[DFT-PBEsol] Pd-Ag compound Pd3Ag4 (space group Immm): near-Fermi-level density of states (DOS, window half-width ≈ 0.4 eV) = 0.453 states/eV per atom
[TM] iron oxide Fe3O4 (space group I4_1/amd), Pb_Fe (6-fold site), substituted fraction x = 1/12: near-Fermi-level density of states (DOS, window half-width ≈ 0.4 eV) = 0.611 states/eV per atom, degree of spin polarisation around EF = -64.79 %, net μ_spin per cell = 50 μ_B, largest local magnetic moment (spin contribution) = 3.954 μ_B
[TASK] InBP2 (space group P3m1): near-Fermi-level density of states (DOS, window half-width ≈ 0.4 eV) = 0.062 states/eV per atom
[DFT-PBEsol] In2HgTe2 (space group P-1), Cd substituting for In (next to 2 Hg and 4 Te), 1 in 12: near-Fermi-level density of states (DOS, window half-width ≈ 0.4 eV) = 0.347 states/eV per atom
[DFT-PBEsol] BiIn3S2SeTe3 (space group Imm2): near-Fermi-level density of states (DOS, window half-width ≈ 0.4 eV) = 0.425 states/eV per atom
[DFT-HSE06] Co4Al3Ge (space group Pmmm), neutral Co vacancy (next to 6 Al, 6 Co and 2 Ge), 32-atom cell: near-Fermi-level density of states (DOS, window half-width ≈ 0.4 eV) = 0.263 states/eV per atom, degree of spin polarisation around EF = 7.07 %, net μ_spin per cell = 10.44 μ_B, largest local magnetic moment (spin contribution) = 1.055 μ_B
[DFT-r2SCAN] Ti-W-Cr compound Ti2WCr3 (space group P4/mmm): near-Fermi-level density of states (DOS, window half-width ≈ 0.4 eV) = 0.902 states/eV per atom, degree of spin polarisation around EF = -67.55 %, GH = 66.83 GPa, aggregate Young's modulus Y (VRH) = 175.3 GPa, elastic stiffness c11 = 290.3 GPa, elastic stiffness c12 = 99.92 GPa
[DFT-r2SCAN] niobium palladium antimonide Nb2Pd9Sb (space group P4/mmm), Pd_Nb×, 24-atom supercell: near-Fermi-level density of states (DOS, window half-width ≈ 0.4 eV) = 0.493 states/eV per atom
[r2SCAN+rVV10] lanthanum palladium fluoride LaPd2F8 (space group C2/m), Ag_Pd, substituted fraction x = 1/6 (remark: doubtful: a missing or small moment may come from starting with too little spin, or none): near-Fermi-level density of states (DOS, window half-width ≈ 0.4 eV) = 0.258 states/eV per atom
[DFT-PBEsol] As3In4N (space group Amm2), V_In× (next to 2 N), 32-atom supercell: near-Fermi-level density of states (DOS, window half-width ≈ 0.4 eV) = 0.355 states/eV per atom
[DFT-PBEsol] Mn-Fe-Co compound Mn2Fe9Co5 (space group P4/mmm): near-Fermi-level density of states (DOS, window half-width ≈ 0.4 eV) = 0.920 states/eV per atom, degree of spin polarisation around EF = 4.05 %, largest local magnetic moment (spin contribution) = 2.534 μ_B
[DFT-r2SCAN] ordered RuGe0.125Si0.875 (space group P4/mmm), V_Si× (site 4 of 5), 32-atom supercell: near-Fermi-level density of states (DOS, window half-width ≈ 0.4 eV) = 0.252 states/eV per atom
[DFT-HSE06] HfNi4Si2 (space group P42/mnm), neutral Hf-on-Ni antisite, 28-atom cell: near-Fermi-level density of states (DOS, window half-width ≈ 0.4 eV) = 0.468 states/eV per atom
[SCAN+rVV10] B3Ba4N6Sr (space group Im-3m): near-Fermi-level density of states (DOS, window half-width ≈ 0.4 eV) = 0.459 states/eV per atom
[DFT-HSE06] A15 IrMo3, Sn_Ir, substituted fraction x = 1/8: near-Fermi-level density of states (DOS, window half-width ≈ 0.4 eV) = 0.807 states/eV per atom
[DFT-PBEsol] lanthanum iron gallium germanide La3FeGa3Ge2 (space group P31m), La_i×, 27-atom supercell: near-Fermi-level density of states (DOS, window half-width ≈ 0.4 eV) = 0.538 states/eV per atom
[DFT-PBEsol] barium tin zinc antimonide BaSnZnSb2 (space group Cmc2_1): near-Fermi-level density of states (DOS, window half-width ≈ 0.4 eV) = 0.193 states/eV per atom
[DFT-r2SCAN] Sc-Cu compound ScCu5 (space group F-43m), V_Cu× (16-fold site), 48-atom supercell (remark: doubtful: a label or description may not fit the structure that was computed): near-Fermi-level density of states (DOS, window half-width ≈ 0.4 eV) = 0.497 states/eV per atom
[DFT-r2SCAN] Nb-Pt compound NbPt2 (space group Immm), Cd_Pt, substituted fraction x = 1/18: near-Fermi-level density of states (DOS, window half-width ≈ 0.4 eV) = 0.521 states/eV per atom
[DFT-HSE06] La14InAl (space group P4/mmm), neutral In interstitial, 32-atom cell: near-Fermi-level density of states (DOS, window half-width ≈ 0.4 eV) = 1.018 states/eV per atom
[DFT-HSE06] ordered Sr0.5Ca0.5ZnSi (space group P-3m1), V_Sr×, 24-atom supercell: near-Fermi-level density of states (DOS, window half-width ≈ 0.4 eV) = 0.335 states/eV per atom
[DFT-r2SCAN] La-Sc-Al compound LaScAl4 (space group F-43m), Zr_La, 25% Zr substitution: near-Fermi-level density of states (DOS, window half-width ≈ 0.4 eV) = 0.527 states/eV per atom
[DFT-HSE06] CN2Zr3 (space group P-6m2), C_i×, 36-atom supercell: near-Fermi-level density of states (DOS, window half-width ≈ 0.4 eV) = 0.223 states/eV per atom
[DFT-HSE06] Ti4CrCN4 (space group C2/m) (remark: not the ground state; doubtful: the average over energy may be far from the value at the Fermi level itself, and can even change the other way): near-Fermi-level density of states (DOS, window half-width ≈ 0.4 eV) = 0.251 states/eV per atom